We ran r2SCAN on a (100)-oriented surface of Hf3Ni4Si4 [Immm] (without spin polarization) and found that its specific surface energy is 2.18 J/m^2. We ran r2SCAN on Cr2(TeO3)3 [P-3c1] (remark: the magnetic order is undecided) and found that its magnetic moment per atom is 0.00 μB/atom. When NaCuO2 [C2/m] is calculated with HSE06, the computed smallest direct band-gap energy E_g,dir is 2.70 eV, the crystallographic density D_x is 4.31 g/cm3 and the E_hull (compound itself excluded from the hull) is 36 meV per atom. We ran r2SCAN on Ba2EuZn2 [Cmcm] and found that its formation energy per atom is -0.16 eV/atom. When Pr3Tm2Ru2 [C2/c] is calculated with r2SCAN (remark: 4f moments left out), the magnetic moment per atom is 0.00 μB/atom. We ran r2SCAN on ZrGeO4 (zirconium germanate) [I41/a] and found that its G is 98 GPa and its Young's modulus E is 257 GPa. When SrGeO3 (strontium germanate) [P-1] is calculated with r2SCAN, the G is 27 GPa and the Young's modulus E is 71 GPa. We ran HSE06 on Ca2Ta2O7 (calcium pyrotantalate) [Fd-3m] and found that its computed smallest direct band-gap energy E_g,dir is 3.79 eV. When Bi2NbO4Cl3 [P21/m] is calculated with r2SCAN+rVV10, the G is 28 GPa and the Young's modulus E is 70 GPa. When SnMoO3 [R-3] is calculated with r2SCAN, the V/N is 15.7 Å3/atom. We ran r2SCAN on CrNb10VAsTe15 [Pm] (remark: the magnetic order is undecided) and found that its magnetic moment per atom is 0.13 μB/atom. We ran r2SCAN on Hf3Cu4Sn4 [P-43m] and found that its crystallographic density D_x is 9.20 g/cm3, its E_hull (compound itself excluded from the hull) is 16 meV per atom, its cohesive energy (E_coh) is 4.57 eV/atom and its density of states at the Fermi level is 0.06 per eV per atom. When a (10-10)-oriented surface of ReAu11Bi6Sb12Te6 [P3] is calculated with r2SCAN, the specific surface energy is 0.44 J/m^2. We ran r2SCAN, averaged at 300 K, over all directions on Ge11Si5O32 [Cmmm] and found that its average hole effective mass is 2.07 m0. When a (20-27)-oriented surface of Mo2Tc2C3 [P-6m2] is calculated with r2SCAN, the specific surface energy is 3.42 J/m^2. When Cu3(BO3)2 (copper orthoborate) [I-4] is calculated with r2SCAN+U+rVV10, the bulk modulus K is 59 GPa. We ran r2SCAN+rVV10 on Bi2Zn2Sb4Te4Se3S4 [P-3m1] and found that its crystallographic density D_x is 6.06 g/cm3, its E_hull (compound itself excluded from the hull) is 54 meV per atom and its cohesive energy (E_coh) is 3.01 eV/atom. We ran r2SCAN+rVV10 on Cd4Te3Se [Pmm2] and found that its G is 14 GPa and its Young's modulus E is 37 GPa. We ran r2SCAN on a (110)-oriented surface of Co21Ge2B6 [Fm-3m] and found that its specific surface energy is 2.47 J/m^2. We ran r2SCAN on Zr5In4 [P4/mmm] and found that its V/N is 22.2 Å3/atom. When CsTaNiAs2 [I-4m2] is calculated with r2SCAN+rVV10, the crystallographic density D_x is 7.15 g/cm3, the cohesive energy (E_coh) is 4.61 eV/atom and the density of states at the Fermi level is 0.172 per eV per atom. When Al3AsTe3 [C2221] is calculated with r2SCAN+rVV10, the crystallographic density D_x is 4.45 g/cm3, the E_hull (compound itself excluded from the hull) is 13 meV per atom and the cohesive energy (E_coh) is 3.64 eV/atom. When TcAl2 [I4/mmm] is calculated with r2SCAN, the formation energy per atom is -0.45 eV/atom. When Y2O2(SO4) (yttrium oxysulfate) [C2/c] is calculated with r2SCAN, the V/N is 11.8 Å3/atom. When Ba3TiO5 [P4/ncc] is calculated with DD-r2SCANH with spin-orbit coupling, the computed bandgap energy is 5.39 eV. When monticellite (calcium magnesium orthosilicate) is calculated with r2SCAN, the formation energy per atom is -3.23 eV/atom. When it is measured, the formation enthalpy is -2251 kJ/mol, or -3.3329 eV/atom (monticellite, 298 K). We ran r2SCAN on ZnAl2As2Te [Pca21] and found that its computed bandgap energy is 2.03 eV. When La3Pt2 [R-3] is calculated with r2SCAN, the crystallographic density D_x is 9.58 g/cm3, the E_hull (compound itself excluded from the hull) is 11 meV per atom, the cohesive energy (E_coh) is 5.68 eV/atom and the density of states at the Fermi level is 0.89 per eV per atom. When a (011)-oriented surface of Ti6InGa [Cmmm] is calculated with r2SCAN, the workfunction is 4.26 eV. When NiIr11PtCdSn12Bi2 [R3m] is calculated with r2SCAN, the elongation of the equilibrium crystal shape is 1, the degree of flatness of the equilibrium particle shape is 2.12, the relative area of the most exposed facet family in the Wulff construction is 52 %, the surface energy weighted by Wulff facet area fractions is 0.83 J/m^2, the energy of formation of a 5 nm nanocrystal is -0.067 eV/atom and the ECS sphericity is 0.79. When InSnI4 [P1] is calculated with r2SCAN, the G is 3 GPa and the Young's modulus E is 7 GPa. We ran r2SCAN on H_{i} in hexagonal Y2Co17 and found that its interstitial hydrogen binding energy is 0.23 eV and its relaxation volume Ω_rel of an interstitial hydrogen atom is 1.5 Å³.